| Compound | Space group | Method | Remark | Formation enthalpy [eV atom⁻¹] |
|---|---|---|---|---|
| TaNb3Mo4 | Pmmm, #47 | PET-OMat-S (machine-learned potential) | - | -0.11 |
| La2InGe | P4/mmm, #123 | r²SCAN+D3(BJ) | - | -0.74 |
| Cd2ZnF6 | P-3m1, #164 | PBEsol | - | -2.05 |
| YLaCu | Cmcm, #63 | MACE-MPA-0 (machine-learned potential) | doubtful: it relaxed to a cell whose proportions differ from the given one's by over 8% | -0.10 |